DFT results

Compound & Space group & Functional & Electronic density of states near the Fermi level (within about 0.4 eV) [states/eV per atom] \\
\hline
Ni2CuAl3 & P2/m & optB86b-vdW & 0.302 \\